Task: estimate the r2SCAN+rVV10 result for the (100) surface of Cd2GaAsS2 [Cmc21].
Answer: surface energy 0.59 J/m²

Task: estimate the r2SCAN+rVV10 result for Mg3VS4 [Pm-3m] (temperature: 300).
Answer: share of the heat-carrying phonons' scattering that is by four-phonon collisions at 300 K by the Boltzmann equation in r2SCAN 13.0 % and free path beyond which half of the heat is carried at 300 K by the Boltzmann equation in r2SCAN 75.2 nm

Q: What does r2SCAN give for Cu5AgBe3Al [P4mm]?
A: The shear modulus is 72 GPa and the Young's modulus is 186 GPa.

Task: estimate the r2SCAN result for CuNi6O8 [Fm-3m].
Answer: calculated band gap 0.00 eV

Q: What does r2SCAN+rVV10 give for Ga2Al4Sb3As3 [C2]?
A: The formation energy is -0.38 eV per atom.

Q: What does r2SCAN+rVV10 give for Sb2TeSe2 [P-3m1]?
A: The density is 5.96 g/cm³, the energy above competing phases is 52 meV/atom and the cohesive energy is 2.89 eV/atom.

Task: estimate the r2SCAN result for HfTi5O6 [P-62m].
Answer: net magnetic moment 0.00 μB per atom

Task: estimate the r2SCAN result for Sn4O7 [P21/c].
Answer: shear modulus 52 GPa and Young's modulus 123 GPa

Q: What does MPB, on r2SCAN+rVV10 with the gap of HSE06 give for CdBeTe2 [I-42d]?
A: The shortest wavelength at which a waveguide's dispersion is anomalous is 718 nm.

Task: estimate the Boltzmann equation in r2SCAN+U result for delafossite copper scandium oxide [R-3m] (temperature: 300).
Answer: mean lattice thermal conductivity in r2SCAN+U at 300 K 24.6 W/(m K), lattice thermal conductivity in its worst direction at 300 K by the Boltzmann equation in r2SCAN+U 20.67 W/(m K), ratio of the best direction's lattice thermal conductivity to the worst's at 300 K by the Boltzmann equation in r2SCAN+U 1.57, mean width of the phonons, as a share of their frequency, at 300 K by the Boltzmann equation in r2SCAN+U 1.59 % and share of the lattice thermal conductivity that is tunnelling between modes at 300 K by the Boltzmann equation in r2SCAN+U 0.61 %

Task: estimate the r2SCAN result for HfTi2Cu [P4/mmm].
Answer: volume 17.0 Å³ per atom

Task: estimate the r2SCAN result for Y5ZnSb4 [I4/m].
Answer: formation energy -1.08 eV per atom